Cs2GeF2Cl4 in No. 139 | DFT (LDA) | atomic volume 25.1 Å^3/atom
HfRuFe4 intermetallic in No. 216 | DFT-HSE06 | atomic volume 14.1 Å^3/atom